Task: estimate the r2SCAN on HSE06 geometries result for Cr substituting for Ti in tetragonal O3SrTi (charge 0, spin 1, about C1 symmetry, nucleus: Cr with 6 O at 1.80 to 2.01 Å, part of the defect and with the most spin) (remark: transition-metal guests' couplings missed their lab check; some of the distortion may be the host's own; the orbital term is left out, and may be large; in a test radical the isotropic part was over 25% off the all-electron value).
Answer: anisotropic hyperfine constant b of ⁵³Cr (A∥ = a + 2b) -11.9 MHz